Computed values

Crystal & Symmetry & Case & Theory & Remark & Result \\
\hline
MgTlF$_3$ fluoroperovskite & - & substitutional Cd impurity at the Tl site (Cd$_\text{Tl}$), sublattice concentration 1/8 & PBEsol & - & M$_{tot}$ per cell 1 μ_B; largest atomic spin magnetic moment 0.486 μ_B \\
triclinic K$_2$FeCuC$_6$N$_6$ & P-1, no. 2 & neutral N vacancy (V$_\text{N}$) (site 3 of 3), calculated in a cell of 32 atoms & LDA & - & M$_{tot}$ per cell 1 μ_B; largest atomic spin magnetic moment 0.435 μ_B \\
Mn2ZnC & R-3m & P substituting for C, 1 in 7 & PBEsol & doubtful & M$_{tot}$ per cell 26.92 μ_B \\
γ-InSe & R3m & Mn substituting for In (site 2 of 2), 1 in 14 & r²SCAN+D3(BJ) & doubtful: the moment doesn't fit the electron count, so bands are partly filled on this k-mesh & M$_{tot}$ per cell 4.25 μ_B; largest atomic spin magnetic moment 4.217 μ_B \\
tetragonal Ba$_3$Hf$_2$O$_7$ & I4/mmm, no. 139 & substitutional Sc impurity at the Hf site (Sc$_\text{Hf}$), sublattice concentration 1/4 & WC & doubtful & M$_{tot}$ per cell 1 μ_B \\
Na2BeGeSe4 & I-4 & Bi substituting for Ge, 1 in 4 & PBEsol+D3(BJ) & - & M$_{tot}$ per cell 0.925 μ_B; largest atomic spin magnetic moment 0.110 μ_B \\
CaMnF6 & P312 & neutral Mn interstitial, 24-atom cell & WC & - & M$_{tot}$ per cell 16 μ_B; largest atomic spin magnetic moment 4.169 μ_B \\
tetragonal BaLa$_2$PdO$_5$ & P4/mbm, no. 127 & substitutional Cl impurity at the O site (Cl$_\text{O}$) (6-fold site), sublattice concentration 1/20 & r²SCAN+D3(BJ)-ATM & - & M$_{tot}$ per cell 1 μ_B; largest atomic spin magnetic moment 0.639 μ_B \\
Ni$_2$SiO$_4$ spinel & - & substitutional P impurity at the Ni site (P$_\text{Ni}$), sublattice concentration 1/8 & LDA+U & - & M$_{tot}$ per cell 13 μ_B; largest atomic spin magnetic moment 1.686 μ_B \\
trigonal Ga$_8$Se$_5$S$_3$ & P3m1, no. 156 & substitutional Ge impurity at the Ga site (Ge$_\text{Ga}$) (site 2 of 8), sublattice concentration 1/24 & rVV10 & doubtful & M$_{tot}$ per cell 0.250 μ_B; largest atomic spin magnetic moment 0.036 μ_B \\
demicheleite-(Cl) (BiSCl) & Pnma & Ge substituting for Bi, 1 in 8 & PBEsol+D3(BJ) & - & M$_{tot}$ per cell 1 μ_B; largest atomic spin magnetic moment 0.171 μ_B \\
rhombohedral InGa$_6$P$_7$ & R3m, no. 160 & neutral Ga vacancy (V$_\text{Ga}$) (site 5 of 6), calculated in a cell of 42 atoms & HSE06 & doubtful & M$_{tot}$ per cell 0.499 μ_B; largest atomic spin magnetic moment 0.364 μ_B \\
tetragonal BaAlGeF & P4/nmm, no. 129 & neutral interstitial Cu (Cu$_\text{i}$), calculated in a cell of 32 atoms & optB88-vdW & doubtful & M$_{tot}$ per cell 0.006 μ_B; largest atomic spin magnetic moment 0.001 μ_B \\
monoclinic CsMgAgSe$_2$ & C2/m, no. 12 & neutral Ag vacancy (V$_\text{Ag}$), calculated in a cell of 30 atoms & r2SCAN & - & M$_{tot}$ per cell 0.999 μ_B; largest atomic spin magnetic moment 0.270 μ_B \\
wurtzite MgSe & P6$_3$mc, no. 186 & substitutional Ir impurity at the Mg site (Ir$_\text{Mg}$), Ir doping level: 6.25% & mBJ & - & M$_{tot}$ per cell 3 μ_B; largest atomic spin magnetic moment 1.946 μ_B \\
rhombohedral CrAuF$_6$ & R-3, no. 148 & neutral Au vacancy (V$_\text{Au}$), calculated in a cell of 32 atoms & r2SCAN & - & M$_{tot}$ per cell 3 μ_B; largest atomic spin magnetic moment 2.225 μ_B \\
antifluorite Li$_2$O & - & substitutional As impurity at the O site (As$_\text{O}$), sublattice concentration 1/16 & MN15-L & - & M$_{tot}$ per cell 1 μ_B \\
rhombohedral SrAg$_6$F$_8$ & R-3, no. 148 & substitutional S impurity at the F site (S$_\text{F}$) (7-fold site), sublattice concentration 1/16 & HSE06 & - & M$_{tot}$ per cell 1 μ_B \\
NaCuMnSe2 & Cm & As substituting for Se (next to 1 Cu and 3 Mn), 1 in 12 & r²SCAN+rVV10 & doubtful: the moment doesn't fit the electron count, so bands are partly filled on this k-mesh & M$_{tot}$ per cell 0.557 μ_B; largest atomic spin magnetic moment 4.268 μ_B \\
YI$_3$ & - & substitutional Hf impurity at the Y site (Hf$_\text{Y}$) in a sheet, sublattice concentration 1/8 & LDA & - & M$_{tot}$ per cell 1 μ_B; largest atomic spin magnetic moment 0.469 μ_B \\
Co$_3$B$_2$O$_6$ kotoite & - & substitutional Cu impurity at the Co site (Cu$_\text{Co}$) (site 1 of 2), sublattice concentration 1/12 & r²SCAN+rVV10 & not the ground state & M$_{tot}$ per cell 34 μ_B; largest atomic spin magnetic moment 2.670 μ_B \\
B20 CoSi & P213 & Au substituting for Si, 1 in 16 & PBEsol & doubtful & M$_{tot}$ per cell 1.039 μ_B \\
orthorhombic Rb$_2$PdF$_2$Cl$_2$ & Cmmm, no. 65 & substitutional Se impurity at the Cl site (Se$_\text{Cl}$), sublattice concentration 1/8 & PBEsol & - & M$_{tot}$ per cell 1 μ_B; largest atomic spin magnetic moment 0.393 μ_B \\
VPtSe3Te & - & I substituting for Se (site 3 of 3) in a sheet, 8.33% I & HSE06 & - & M$_{tot}$ per cell 5 μ_B; largest atomic spin magnetic moment 1.427 μ_B \\